Calculated properties

When an In substitutional on Hg (In_Hg) in monoclinic CdHgZn2Se2S2 in Pm (1 out of 4) is calculated with DFT (PBE) (remark: doubtful: it includes the strain energy of another functional's geometry), the substitution energy is -0.28 eV.

We ran DFT (PBEsol) on a Zr substitutional on W (Zr_W) (site 3 of 4) in monoclinic W7Mo in C2/m (1 out of 21) and found that its substitution energy is -0.06 eV.

When an Al substitutional on Si (Al_Si) in orthorhombic GeSiO4 in Cmmm (1 out of 4) is calculated with MACE-MPA-0 (machine-learned potential), the substitution energy is 0.23 eV.

When a P substitutional on O (P_O) (site 1 of 3) in orthorhombic WIr3O8 in Cmmm (1 out of 16) is calculated with r2SCAN+rVV10 (remark: doubtful: it includes the strain energy of another functional's geometry), the substitution energy is 1.83 eV.

We ran DFT (PBEsol) on Zn substituting for B in PbB2GeO6 in R-3 (1 in 8) and found that its substitution energy is 5.10 eV.

We ran PET-MAD-S 1.6 (machine-learned potential) on W substituting for Nb in Ti2Nb2CN3 in I4/mmm (1 in 8) and found that its substitution energy is 2.27 eV.

We ran r2SCAN+D4 on an As substitutional on Se (As_Se) in tetragonal Mg2SSe in P-4m2 (1 out of 8) (remark: doubtful: it includes the strain energy of another functional's geometry) and found that its substitution energy is 3.29 eV.

When a Hg substitutional on Cd (Hg_Cd) (site 1 of 2) in trigonal Cd2ZnS3 in P3m1 (1 out of 8) is calculated with PET-OMat-S (machine-learned potential), the substitution energy is 1.07 eV.

We ran rev-vdW-DF2 on Fe substituting for Ni in NiTeSe in P3m1 (1 in 9) and found that its substitution energy is 0.32 eV.

When Cl substituting for Br in CsK3Br4 in Im-3m (1 in 16) is calculated with DFT (PBE), the substitution energy is -0.24 eV.

When an O substitutional on N (O_N) in wurtzite boron nitride (1 out of 18) is calculated with rSCAN (remark: doubtful: it includes the strain energy of another functional's geometry), the substitution energy is 3.46 eV.

When a C substitutional on O (C_O) (4-fold site) in tetragonal KNb4O5F in P4/mmm (1 out of 15) is calculated with DFT (PBEsol), the substitution energy is 5.52 eV.